DFT results

ScAl2B6 [#55] / DFT (r2SCAN) / mass per unit volume: 3.35 g/cc / E_hull (compound itself excluded from the hull): 18 meV atom⁻¹ / cohesive energy of the solid: 5.73 eV atom⁻¹ / density of states at the Fermi energy: 0.18 per eV per atom
NaCl-type InP(210) surface / DFT (r2SCAN) / surface energy σ: 0.58 J/m2; vs measured: InP (F-43m): surface energy 0.86 J/m² ((110) face, fracture surface energy)
ScTiO [#129] / Meep, on r2SCAN / wire-grid polarizer extinction ratio at 193 nm: 13.5 dB / wire-grid transmittance T at λ = 193 nm: 25 %
La3ZnO [#63] / r2SCAN+rVV10 / modulus of elasticity in shear: 26 GPa / elastic modulus (E): 69 GPa
Cu2BeSiTe4 [#82], temperature: 300 / Boltzmann equation in r2SCAN+rVV10 / isotropically averaged lattice contribution to the thermal conductivity at room temperature (vdW-corrected r2SCAN): 12.6 W/(m·K) / minimum over directions of the lattice thermal conductivity κ_l at room temperature from r2SCAN Boltzmann transport: 12.48 W/(m·K) / ratio of maximum to minimum directional lattice thermal conductivity at room temperature from the Boltzmann transport equation with the r2SCAN functional: 1.01 / r2SCAN BTE mode-averaged phonon linewidth normalized by frequency at room temperature: 0.85 % / wave-like tunneling fraction of the lattice thermal conductivity at room temperature from the Boltzmann transport equation with r2SCAN: 0.42 %
AuScO2 [#194] / DFT (r2SCAN) / modulus of elasticity in shear: 44 GPa / elastic modulus (E): 121 GPa
Co3Zn5 [#123] / r2SCAN+DMFT at 600 K with a fixed double counting, paramagnetic, with an assumed rate for phonons (remark: with mostly assumed scattering) / ρ_DMFT(600 K): 48 μΩ-cm
K5Sn2 [#166] / r2SCAN+rVV10 / modulus of elasticity in shear: 7 GPa / elastic modulus (E): 19 GPa
Bi4O5Cl2 [#14] / r2SCAN+rVV10 / net spin moment: 0.00 μ_B/atom
Hf2Zr2O [#123] / Eliashberg theory (on r2SCAN's linear response, with PBEsol's spin-orbit correction) / r2SCAN λ⟨ω²⟩ with spin-orbit correction where applied: 156 meV² / Allen-Dynes logarithmic average frequency ω_ln (r2SCAN, any SOC correction included): 15.4 meV
Sc2AsTe [#194], spin-orbit: if heavy / the Boltzmann equation for a metal (on r2SCAN's electron-phonon coupling, with PBEsol's spin-orbit correction) / phonon-limited electrical resistivity at room temperature (r2SCAN, including any spin-orbit correction): 26.24 μΩ-cm / lowest principal resistivity ρ_min at room temperature (phonon scattering only): 18.42 μΩ-cm / electrical resistivity anisotropy ratio (max/min): 9.42 / electronic mean free path ℓ at room temperature from r²SCAN, with any spin–orbit coupling correction included: 7.6 nm / Drude relaxation time at room temperature (r2SCAN, with any spin-orbit correction): 17.4 fs / r2SCAN resistivity of a square wire of width 8 nm at room temperature, including any spin-orbit correction: 29.7 μΩ-cm
Cd2ZnO3 [Imm2] / hybrid DFT (HSE06) / net spin moment: 0.00 μ_B/atom
Nb4AlC2 [#194] / DFT (r2SCAN) / mass per unit volume: 6.98 g/cc / cohesive energy of the solid: 6.97 eV atom⁻¹ / density of states at the Fermi energy: 0.253 per eV per atom
chalcopyrite BeSiAs2 [I-42d] / hybrid DFT (HSE06) / highest principal lattice thermal conductivity at room temperature from the Peierls–Boltzmann equation with the HSE06 hybrid functional: 139.94 W/(m·K)
FeAlTiO5 [#36] / Meep, on r2SCAN+U with the gap of HSE06 / wire-grid polarizer extinction ratio at 248 nm: 16.9 dB / wire-grid transmittance T at λ = 248 nm: 57 %
Mg2Cd3TeS4 [#119] / derived from AMSET without the carriers' screening of phonons (r2SCAN's bands fitted to HSE06's, with spin-orbit coupling), and from the phonons' Boltzmann equation (r2SCAN+rVV10) / p-type zT_max at 600 K with κ_lat extrapolated from 300 K: 0.349